* Co-Ni-Ru-Al compound Co2NiRuAl4 (Pmm2, #25): DFT (LDA) density of states within about 0.2 eV of the Fermi level 0.382 states/eV per atom, largest spin moment on one atom 0.000 μB